## monoclinic AuLi4NaO4 (C2/m, no. 12)
HSE06 hybrid DFT results
computed bandgap energy: 3.7 eV